Calculated properties

| crystal | system | functional | remark | result |
|---|---|---|---|---|
| rearranged configuration of a-Si3N4 with surface NH2 and NH after Br-for-NH2 substitution at 2.6 nm⁻² | reaction NH2(surface) + 1/2 Br2(g) → Br(surface) + 1/2 N2(g) + H2(g), surface area of 1.16 nm² per cell | HSE06//r2SCAN+rVV10 | not checked against measurements; its edge-sharing tetrahedra may be unusually reactive; one patch of a glass that a learned potential made | mean differential reaction energy over the range from zero to this coverage 0.25 eV |
| initially clean AlN(10-10) with 2.2 adsorbed HBr molecules per nm² | reaction HBr(g) → HBr(surface, split or whole), surface area of 0.93 nm² per cell | HSE06//r2SCAN+rVV10 | not checked against measurements | mean differential reaction energy over the range from zero to this coverage -3.47 eV; interval-averaged reaction energy (coverage from 1.1/nm² to the current coverage) -3.66 eV |
| initially clean NiSi(010) (Pnma setting, b the shortest axis) after adsorption of 14.2 Br/nm² | reaction 1/2 Br2(g) → Br(surface), surface area of 1.13 nm² per cell | r2SCAN+rVV10 | not checked against measurements; a rebuilt layer, which a real surface needn't reach; the starting surface has a lower form | mean differential reaction energy over the range from zero to this coverage -1.43 eV; interval-averaged reaction energy (coverage from 10.6/nm² to the current coverage) -0.79 eV |
| hydroxylated α-Al2O3(0001) (15.3 nm⁻² bridging OH) with 10.2 nm⁻² of the OH exchanged for F | reaction OH(surface) + HF(g) → F(surface) + H2O(g), surface area of 1.37 nm² per cell | HSE06//r2SCAN+rVV10 | not checked against measurements | mean differential reaction energy over the range from zero to this coverage -0.57 eV; interval-averaged reaction energy (coverage from 5.1/nm² to the current coverage) -0.43 eV |
| rearranged surface-fluorinated wz-ZnO(10-10) slab bearing F, with HF adsorbed at an areal density of 6.0 nm⁻² | reaction HF(g) → HF(surface, split or whole), surface area of 1.34 nm² per cell | rev-vdW-DF2//r2SCAN+rVV10 | not checked against measurements; a rebuilt layer, which a real surface needn't reach | mean differential reaction energy over the range from zero to this coverage -1.12 eV; interval-averaged reaction energy (coverage from 4.5/nm² to the current coverage) -1.62 eV |
| Si0.5Ge0.5(100)-(2×1) with one H per dimer atom, after substituting Br for 6.5 H per nm² | reaction H(surface) + 1/2 Br2(g) → Br(surface) + 1/2 H2(g), surface area of 1.23 nm² per cell | HSE06//r2SCAN+rVV10 | r2SCAN+rVV10 missed its lab check on metals; one random arrangement of the alloy | mean differential reaction energy over the range from zero to this coverage -1.14 eV |
| amorphous HfO2 with 6.7 OH per nm², after replacing 0.8 OH per nm² by F | reaction OH(surface) + HF(g) → F(surface) + H2O(g), 1.20 nm² cell | rev-vdW-DF2//r2SCAN+rVV10 | not checked against measurements; one patch of a glass that a learned potential made | mean differential reaction energy over the range from zero to this coverage -0.72 eV |
| I-covered Cu(100) at a coverage of 1.0 I atoms/nm², starting from the clean surface | reaction 1/2 I2(g) → I(surface), surface area of 1.01 nm² per cell | r2SCAN+rVV10 | this method missed its lab check | mean differential reaction energy over the range from zero to this coverage -2.25 eV |
| initially adsorbate-free monoclinic ZrO2(-111) after uptake of 5.3 HBr per nm² | reaction HBr(g) → HBr(surface, split or whole), surface area of 1.33 nm² per cell | RPA@PBEsol//r2SCAN+rVV10 | not checked against measurements; a rebuilt layer, which a real surface needn't reach | mean differential reaction energy over the range from zero to this coverage -1.54 eV |
| structurally rearranged OH-functionalized amorphous InGaZnO4 surface following OH-to-Br ligand exchange at 6.9 nm⁻² | reaction OH(surface) + HBr(g) → Br(surface) + H2O(g), surface area of 1.16 nm² per cell | HSE06//r2SCAN+rVV10 | not checked against measurements; a rebuilt layer, which a real surface needn't reach; one patch of a glass that a learned potential made | mean differential reaction energy over the range from zero to this coverage -0.49 eV; interval-averaged reaction energy (coverage from 5.2/nm² to the current coverage) -0.08 eV |
| fluorinated rutile SnO2(110), with 4.7 terminal F and 4.7 bridging F per nm², after adsorbing 3.1 HF per nm² | reaction HF(g) → HF(surface, split or whole), 1.29 nm² cell | rev-vdW-DF2//r2SCAN+rVV10 | not checked against measurements; a rebuilt layer, which a real surface needn't reach; sensitive to the slab's thickness | mean differential reaction energy over the range from zero to this coverage -0.48 eV; interval-averaged reaction energy (coverage from 1.6/nm² to the current coverage) -0.61 eV |
| clean p(2×2)-reconstructed Si(100) surface with asymmetric (buckled) dimers after uptake of 10.2 F atoms/nm² | reaction HF(g) → F(surface) + 1/2 H2(g), surface area of 1.18 nm² per cell | HSE06//r2SCAN+rVV10 | r2SCAN+rVV10 missed its lab check on metals; a rebuilt layer, which a real surface needn't reach | mean differential reaction energy over the range from zero to this coverage -1.63 eV |
| N-covered Ir(111) at a coverage of 1.3 N atoms/nm², starting from the clean surface | reaction 1/2 N2(g) → N(surface), surface area of 0.76 nm² per cell | RPBE//r2SCAN+rVV10 | r2SCAN+rVV10 missed its lab check | mean differential reaction energy over the range from zero to this coverage 0.16 eV |
| HF-treated bixbyite In2O3(111) (bare before treatment, 1.7 HF/nm² adsorbed) | reaction HF(g) → HF(surface, split or whole), surface area of 1.78 nm² per cell | RPBE//r2SCAN+rVV10 | not checked against measurements | mean differential reaction energy over the range from zero to this coverage -1.42 eV; interval-averaged reaction energy (coverage from 0.6/nm² to the current coverage) -1.38 eV |
| Br-covered Mo(110) at a coverage of 4.8 Br atoms/nm², starting from the clean surface | reaction Br(g) → Br(surface), surface area of 0.84 nm² per cell | rev-vdW-DF2//r2SCAN+rVV10 | r2SCAN+rVV10 missed its lab check | mean differential reaction energy over the range from zero to this coverage -4.06 eV |
| initially bare InP(110), after adsorbing 1.4 F per nm² | reaction F(g) → F(surface), 1.47 nm² cell | rev-vdW-DF2//r2SCAN+rVV10 | r2SCAN+rVV10 missed its lab check on metals | mean differential reaction energy over the range from zero to this coverage -4.17 eV |
| hydroxyl-covered β-Ga2O3(010) (5.8 bridging and 5.8 terminal OH/nm²) after OH-to-Cl ligand exchange at 5.8 sites/nm² | reaction OH(surface) + HCl(g) → Cl(surface) + H2O(g), surface area of 1.37 nm² per cell | r2SCAN+rVV10 | not checked against measurements | mean differential reaction energy over the range from zero to this coverage -0.37 eV; interval-averaged reaction energy (coverage from 2.9/nm² to the current coverage) -0.16 eV |
| initially bare Al(111), after adsorbing 4.8 F per nm² | reaction F(g) → F(surface), 0.83 nm² cell | r2SCAN+rVV10 | this method missed its lab check; a rebuilt layer, which a real surface needn't reach | mean differential reaction energy over the range from zero to this coverage -5.40 eV |
| initially clean anatase TiO2(101) after substitution of 5.2 O atoms per nm², each by 2 Br | reaction O(surface) + Br2(g) → 2 Br(surface) + 1/2 O2(g), surface area of 1.16 nm² per cell | RPBE//r2SCAN+rVV10 | not checked against measurements; a rebuilt layer, which a real surface needn't reach | mean differential reaction energy over the range from zero to this coverage 1.31 eV |
| initially clean, siloxane-terminated α-quartz SiO2(0001) with 1.4 O/nm² replaced by F (2 F per O) | reaction O(surface) + F2(g) → 2 F(surface) + 1/2 O2(g), surface area of 1.44 nm² per cell | rev-vdW-DF2//r2SCAN+rVV10 | not checked against measurements | mean differential reaction energy over the range from zero to this coverage -4.66 eV |
| initially bare Pt(111), after adsorbing 3.7 Br per nm² | reaction HBr(g) → Br(surface) + 1/2 H2(g), 0.80 nm² cell | rev-vdW-DF2//r2SCAN+rVV10 | r2SCAN+rVV10 missed its lab check; r2SCAN+rVV10's magnetism here may be an artefact | mean differential reaction energy over the range from zero to this coverage -1.01 eV |
| S-covered Ni(100) at a coverage of 4.2 S atoms/nm², starting from the clean surface | reaction S(g) → S(surface), surface area of 0.96 nm² per cell | RPBE//r2SCAN+rVV10 | r2SCAN+rVV10 missed its lab check; its electronic state is in doubt | mean differential reaction energy over the range from zero to this coverage -5.31 eV |
| initially bare TiN(100), after adsorbing 11.2 F per nm² | reaction 1/2 F2(g) → F(surface), 0.71 nm² cell | RPBE//r2SCAN+rVV10 | not checked against measurements; the slab may be too thin | mean differential reaction energy over the range from zero to this coverage -3.74 eV; interval-averaged reaction energy (coverage from 8.4/nm² to the current coverage) -3.48 eV |
| F-covered Ru(0001) at a coverage of 11.9 F atoms/nm², starting from the clean surface | reaction F(g) → F(surface), surface area of 0.76 nm² per cell | RPBE//r2SCAN+rVV10 | r2SCAN+rVV10 missed its lab check | mean differential reaction energy over the range from zero to this coverage -3.52 eV |